Simulation summary

With transition-state theory on r2SCAN+rVV10, we obtain for the reaction O-Ta(NtBu)(NEt2)2* + H2O → O-Ta(NtBu)(NEt2)(OH)* + HNEt2 (co-reactant's ligand exchange; following O-H* + Ta(NtBu)(NEt2)3 → O-Ta(NtBu)(NEt2)2* + HNEt2; the grafted Ta is bonded to two O of the surface) on a-InGaZnO4 surface, OH coverage 6.9 nm⁻² (1.16 nm² supercell) (remark: this method missed its lab check on barriers; a higher saddle may lie on the way; one patch of a glass that a learned potential made; the reference surface relaxed to a lower form) a log10 of the reaction rate per free site in s⁻¹ from the gas at 1 Torr and 200 °C of 3.9, a log10 of the reaction rate per free site in s⁻¹ from the gas at 1 Torr and 300 °C of 3.6, a log10 of the reaction rate per free site in s⁻¹ from the gas at 1 Torr and 400 °C of 3.4, a log10 of the rate constant in s⁻¹ from the adsorbed state at 100 °C of 2.5, a log10 of the rate constant in s⁻¹ from the adsorbed state at 200 °C of 4.6 and a log10 of the rate constant in s⁻¹ from the adsorbed state at 300 °C of 6.0.

Calculations on the dissociation step *MoO(OH) → *MoO + *OH on the (110) facet of Mo with optB88-vdW//rev-vdW-DF2 (remark: the same calculation in rev-vdW-DF2 missed its lab check) yield a forward activation barrier from the adsorbed reactant of 0.49 eV.

With r2SCAN, we obtain for vanadium (V, which isn't a vacancy) on Hf's site in monoclinic HfO2 (P21/c) (net spin 0 μB at charge +1 and 1 μB at charge 0) (remark: such energies were too low in their lab check) a vertical optical emission energy, conduction band to defect, charge +1 before capture of 2.30 eV and a vertical optical ionization energy, electron to the conduction band, initial charge state 0 of 4.09 eV.

With DD-PBE0, we obtain for oxygen vacancy in amorphous mixed In–Ga oxide, metal ratio In:Ga = 1:1 (structure 4, 180 atoms per cell) (remark: a learned potential made the glass; not checked against measurements; corrected for the glass's own relaxation) a (+2/0) charge transition level below the conduction band minimum, between the most stable site of each charge state of 0.35 eV.

Calculations on the gas-phase reaction Ti(NMe2)3(OPh) → Ti(NMe2)3 + OPh with a collision-limit estimate on ωB97M(2)//PBE0-D3(BJ) (remark: not checked against measurements) yield an upper-bound log10 k(p→∞) at 200 °C, with k in s⁻¹ of -24.3, an upper-bound log10 k(p→∞) at 300 °C, with k in s⁻¹ of -16.6 and an upper-bound log10 k(p→∞) at 400 °C, with k in s⁻¹ of -11.2.

With r2SCAN+rVV10, we obtain for the reaction I(g) → I(surface) on RuAl (110) surface, bare before adsorption, with 1.0 × 10¹⁴ I atoms/cm² adsorbed (1.00 nm² supercell) (remark: this method missed its lab check; its electronic state is in doubt; r2SCAN+rVV10's magnetism here may be an artefact) a coverage-averaged reaction energy, 0 → this coverage of -3.36 eV.

With RPBE, we obtain for the fcc Cu(111) / P-3m1 Pt2Al3(11-20) junction (listed from the bottom up, matched at 20:3 surface cells, strained by up to 1.1%, each crystal's close-packed rows turned from the last one's by 14°) (remark: the same calculation in r2SCAN missed its lab check; an idealized interface) a work of adhesion between lower Cu and upper Pt2Al3 of 1.78 J/m2.

With r2SCAN+rVV10, we obtain for the band of the N-H stretch of weakly hydrogen-bonded NH bonded to three Al (6 modes per cell) on AlN(10-10) fully covered with Al–OH and N–H groups (one adsorbate per top-layer Al or N) (0.9 nm² surface cell) a lowest harmonic normal-mode frequency within the band of 3332 1/cm and a highest harmonic normal-mode frequency within the band of 3337 1/cm.

With scalar-relativistic PBE0, we obtain for an isolated Ti⁰–Cs⁰ atom pair (most stable electronic state found within the spin-unrestricted approach) (remark: unlike r2SCAN's) a net number of unpaired spins at a separation of 0.4 Å of 3 and a net number of unpaired spins at a separation of 1.5 Å of 3.

With rev-vdW-DF2, we obtain for the reaction CH2CCHC(CH2)O* → CH2CCHCCH2* + O* on Si-terminated PtSi(011) (axes b < a < c) (remark: this method missed its lab check) a forward activation barrier from the adsorbed reactant of 1.68 eV.

Calculations on the TeF3⁻ + F dissociation channel of isolated TeF4⁻ with ωB97M-V//ωB97X-D3(BJ) (remark: not checked against measurements) yield a dissociation energy at 0 K of 3.37 eV.

Calculations on wurtzite Ga0.75Sc0.25N doped with O (12.5% of anion sites), charge-compensated by cation vacancies (4.17% of cation sites) (zero pressure, one Ga34Sc12N42O6 SQS) with r2SCAN (remark: not checked against measurements) yield a longitudinal sound velocity v_33^D of 7.11 km s⁻¹.

With rev-vdW-DF2, we obtain for ring-C6 adsorbed on Al/Rh-terminated RhAl(110) (ring-C6: a ring of bare carbon atoms) a net QTAIM charge on the adsorbate of -2.59 e, a work function change upon adsorption at one adsorbate per 1.01 nm² of 0.21 eV and a highest harmonic vibrational frequency of the adsorbate of 1238 1/cm.

Calculations on subsurface interstitial C under the Pd(100) surface (1.6 C atoms/nm², most stable site 2.15 to 4.3 Å deep) with rev-vdW-DF2 (remark: this method missed its lab check on pure metals) yield an absorption energy (C referenced to gas-phase CH4 − 2 H2, negative = exothermic) of 1.48 eV and a relative energy vs. surface C of 0.72 eV.

With ωB97M-V//ωB97X-D3(BJ), we obtain for the gas-phase dissociative ionization e⁻ + IrMeCl3 → IrCl3 + CH3⁺ + 2 e⁻ (remark: not checked against measurements) a thermochemical threshold E_th(0 K) of 11.97 eV.

With HSE06 on r2SCAN+rVV10 geometries, we obtain for Al in place of Hf at the 180° domain wall on (010) in polar orthorhombic (Pca21) HfO2 (with the tetragonal pattern reversed and the polar layers in register, which is locally Pbca, charge -1, defect at (0, 0, 0) of the non-polar parent's cell, one defect per 53 Å² of wall, wall moving with oxygen staying in its cation tetrahedron) (remark: not checked against measurements; uncorrected for its images' field, which can attract the wall) an E_a for the wall step through the defect, easier direction of 1.525 eV, a migration barrier for the domain-wall step through the defect, harder direction of 1.784 eV, an E_a for domain-wall motion past the defect (overall, easy direction) of 1.945 eV and an overall activation energy for the domain wall to cross the defect, harder direction of 1.945 eV.

With HSE06-D3//r2SCAN+rVV10, we obtain for EtSH adsorbed on a free monolayer of WSe2 (adsorbed without dissociation, 0.66/nm²) (remark: not checked against measurements) an adsorption energy, negative when adsorption is favourable of -0.51 eV.

With B3LYP-D4/C-PCM with 12 explicit outer waters, we obtain for C6H6O7²⁻(aq) (singlet, closed by a hydrogen bond from an acidic OH to another of its oxygens, protonated at alcohol O and carboxyl O; ligand, in any protonation state: citrate) a ⟨n_HB⟩ donated to outer-shell waters of 0.0 and an average number of hydrogen bonds accepted from outer-sphere water molecules of 9.7.

Calculations on tetrakis(dimethylamido)hafnium adsorbed on a full inhibitor layer of (dimethylamino)trimethylsilane (bound by SiMe3(NMe2) → SiC4H12N* + CH3*; 0.9 per nm²) on bare amorphous Al2O3 (1.11 nm² cell) with HSE06-D3(BJ)//r2SCAN+rVV10 (remark: not checked against measurements; one patch of a glass that a learned potential made) yield an adsorption energy of the intact molecule, negative when bound of -1.30 eV.

With DD-r2SCAN, we obtain for P-site Ga in zincblende indium phosphide (total magnetization (μB): 1 for q = -1, 0 for q = -2) a total mass-weighted distortion ΔQ (-1/-2) of 3.04 amu^½ Å and a largest shift in atomic position between the relaxed -1 and -2 charge states of 0.12 angstrom.

Calculations on tetragonal (P42/nmc) Hf0.5Zr0.5O2 with Al on 12.5% of the cation sites, Si on 6.25% of the cation sites and compensating vacancies on 3.12% of the O sites (stress-free, one quasi-random Hf13Zr13Al4Si2O62 cell) with r2SCAN+rVV10 (remark: the tetragonal cell is distorted, and is tetragonal only on average) yield an Al effective coordination number of 4.6, a mean bond length around Al of 1.844 angstrom, a Hf effective coordination number of 6.4, a mean bond length around Hf of 2.121 angstrom, a Zr effective coordination number of 6.3 and a mean bond length around Zr of 2.128 angstrom.

Calculations on the substitutional Ru-S pair (both on Cu sites) in copper (Fm-3m) (periodic simulation cell of 108 sites) with PBEsol on rescaled r2SCAN geometries (remark: not checked against measurements; only an order of magnitude, with no vibrational entropy) yield a log₁₀ K_eq for the pairing reaction X + Y ⇌ XY at 100 °C (dilute limit, concentrations normalized per host atom) of 4.0 and a log₁₀ K_eq for the pairing reaction X + Y ⇌ XY at 400 °C (dilute limit, concentrations normalized per host atom) of 2.8.

With RPBE ΔSCF on r2SCAN+rVV10 geometries, we obtain for a surface W atom (bonded to 10 W, and to O of the adsorbate; 0.1 Å above the adsorbate-free surface's top heavy atom; one of 3 alike) beside intact adsorbed EtCOOH on clean W(110) surface (0.88 nm⁻² coverage) (remark: its lab check passed, but had no case like this) a W 4f7/2 core-electron binding energy (CEBE) from E_F on a scale anchored to one measured line of 31.39 eV and a XPS chemical shift of W 4f7/2 from the substrate component of 0.00 eV.

Calculations on an H atom (neighbours Zn at 1.75 Å (which has 4 O), Zn at 1.90 Å (4 O); nearest O at 2.20 and 2.38 Å) with the most spin in its sphere at interstitial H (charge 0; as H on metal; nearest metals Zn at 1.7 Å, Zn at 1.9 Å, In at 2.7 Å, Ga at 3.1 Å and In at 3.3 Å) in amorphous In-Ga-Zn-O (In:Ga:Zn = 3:1:2) with HSE06 on r2SCAN geometries (remark: a learned potential made the glass; the structure isn't a minimum in HSE06; this form is never the stable one in HSE06) yield a ¹H isotropic hyperfine parameter a of 899 MHz, a smallest-magnitude principal value of the ¹H hyperfine tensor of 895 MHz, an intermediate-magnitude principal value of the ¹H hyperfine tensor of 899 MHz and a largest-magnitude principal value of the ¹H hyperfine tensor of 902 MHz.